DFT results

CdPb3S3Se in No. 47 / PET-OMAD-S (machine-learned potential) / modulus of rigidity (Hill average): 25.31 GPa / E_VRH: 66.51 GPa / Poisson's ratio (Hill): 0.314 / polycrystalline longitudinal sound velocity: 3.506 km s⁻¹ / speed of sound (shear waves, polycrystal): 1.827 km s⁻¹ / Debye temperature from elastic wave velocities: 208.4 K
CsKS in P42/mmc / GAM (remark: without LO-TO splitting) / top zone-centre optical mode: 166 cm-1
CaAlSi in No. 74 / hybrid DFT (HSE06) / volume per atom: 19 Å³ per atom
BeZnBr4 in No. 23 / HSE06+D3 / mass density: 3.572 g/cc / ⟨d_NN⟩: 2.236 Å / length of lattice vector a: 5.718 Å / unit-cell edge length b: 5.993 Å / lattice parameter c: 10.69 Å / average distance d_avg from Br to the 2 nearest atoms: 2.311 Å
Ca2HgGe in I4/mmm / DFT-PBEsol / highest Γ-point phonon frequency of the simulation cell: 211.7 cm-1
Co2ZnSi2 in P4/mbm / DFT (r2SCAN) / volume per atom: 11 Å³ per atom
bilayer nickelate La3Ni2O6 / PBEsol+SOC / average DOS within approximately ±0.4 eV of the Fermi level: 0.486 states/eV per atom
Mg2PbSiP4 in I-4 / rVV10 / lowest zone-center optical phonon frequency (negative if imaginary): 84.24 cm-1
Mn2N in P63/mmc / hybrid DFT (HSE06) / volume per atom: 8 Å³ per atom
Mn3BiI3 in No. 6 / DFT (r2SCAN) (remark: not the ground state; doubtful: it relaxed to a cell whose proportions differ from the given one's by over 8%) / computed band-gap energy: 0.2 eV
Ta3Mo2WB6 in No. 5 / DFT-PBEsol / average DOS within approximately ±0.4 eV of the Fermi level: 0.343 states/eV per atom
In3GaAl2As6 in P-4m2 / PBE0+SOC / computed lowest direct band-gap energy E_dir: 1.680 eV
HfZr2SiO8 in No. 121, at 10 gigapascals / CAM-B3LYP / computed band-gap energy: 9.2 eV
La2PdZnAs2O2 in No. 115, +2.4% equibiaxial strain in (110), other strain components zero / hybrid DFT (HSE06) / computed band-gap energy: 0.0 eV
SrHfO3 in No. 148 / DFT (r2SCAN) / volume per atom: 15 Å³ per atom
MgCu2Al3 in P4/mmm / DFT (r2SCAN) / out-of-plane (c-axis) ρλ product: 11.96 10⁻¹⁶ Ω m²
ordered InP0.8As0.2 in No. 119 / PET-OMAD-S+D3(BJ) (machine-learned potential) (remark: without LO-TO splitting) / top zone-centre optical mode: 334 cm-1
Cu2HgGeTe2SSe in No. 8, +2.4% uniaxial strain parallel to [001] / DFT (LDA) / average DOS within approximately ±0.2 eV of the Fermi level: 0.094 states/eV per atom / strain energy: 3.001 meV per atom / uniaxial stress σ (positive in tension): 1.732 GPa
CaMn2Bi2 in No. 164 / SevenNet-0 (machine-learned potential) (remark: not the ground state) / volume per atom: 29 Å³ per atom
BeCu2Cl4 in I-42m, at 16 GPa / DFT-PBEsol / lowest zone-center optical phonon frequency (negative if imaginary): 46.48 cm-1 / ε_∞ (isotropic average): 4.695 / polarization-averaged long-wavelength refractive index: 2.167 / double refraction (n_e − n_o): 0.080
BaPtH2 in No. 166 / hybrid DFT (HSE06) / computed lowest direct band-gap energy E_dir: 2.170 eV
Ti4AgAl5 in No. 123 / r2SCAN+rVV10 / volume per atom: 16 Å³ per atom
InAsO4 in No. 88 / DFT-PBEsol / C33: 169.8 GPa / C44: 36.42 GPa / Poisson's ratio (Hill): 0.353 / polycrystalline longitudinal sound velocity: 5.931 km s⁻¹ / speed of sound (shear waves, polycrystal): 2.824 km s⁻¹ / Debye temperature from elastic wave velocities: 426.1 K
CaMgSeS in No. 38, -1.2% uniaxial strain parallel to [010] / DFT (r2SCAN) / computed lowest direct band-gap energy E_dir: 3.264 eV
InAl4N2P3 in No. 160, +2% (10-10) biaxial strain / DFT (r2SCAN) / out-of-plane strain normal to (10-10): -1.474 %
MgZnCdSSe2 in No. 9 / DFT-PBEsol / formation energy from the elements: -0.9 eV per atom
ordered In0.5Ga0.5N in No. 166 / DFT-PBEsol / lowest zone-center optical phonon frequency (negative if imaginary): 126.3 cm-1 / orientation-averaged phonon thermal conductivity at 300 K: 5.256 W/(m·K) / lattice thermal conductivity perpendicular to the c axis at 300 K: 4.862 W/(m·K) / c-axis κ_lat at 300 K: 6.043 W/(m·K) / isotropic average of the lattice thermal conductivity tensor at 300 K in the absence of isotopic disorder: 5.265 W/(m·K)
Ti5Co in No. 123 / r2SCAN+rVV10 / magnetization M: 0.1 μ_B/atom
Pd2AgZn in No. 225, at 16 gigapascals / BEEF-vdW / average DOS within approximately ±0.2 eV of the Fermi level: 0.182 states/eV per atom / mean carrier speed at the Fermi energy: 9.679 10⁵ m/s
Sr2C3 in Pnnm / DFT-PBEsol (remark: doubtful) / m_e*: 0.65 m₀
YZnP in P-6m2 / hybrid DFT (HSE06) / average DOS within approximately ±0.2 eV of the Fermi level: 0.094 states/eV per atom / modulus of rigidity (Hill average): 54.43 GPa / E_VRH: 136.3 GPa / C11: 164.8 GPa / C12: 77.00 GPa / C13: 56.20 GPa
Eu3Bi2 in No. 164 / DFT (r2SCAN) / average DOS within approximately ±0.2 eV of the Fermi level: 1.727 states/eV per atom / electron spin polarization in an energy window around E_F: 99.98 % / largest atomic spin magnetic moment: 6.611 μ_B